Task: estimate the DFT-r2SCAN result for As1 Fe1 Zn1 (P4/nmm).
Answer: largest local moment 2.82 μB, magnetization 0.00 T, Fermi-level spin polarization magnitude 0.0 % and energy advantage of parallel spin alignment over the best alternative arrangement -9.3 meV per magnetic atom

Q: What does r²SCAN+rVV10 give for Br2 Ni2 Se1 (P-3m1)?
A: The decomposition energy ΔE_d (compound minus competing phases) is 17 meV per atom.

Q: What does DFT-r2SCAN give for Al2 Pd1 Ti3 (R-3m)?
A: The formation energy is -0.48 eV/atom.

Task: estimate the DFT-r2SCAN result for cubic perovskite CsHgF3.
Answer: formation energy -2.20 eV/atom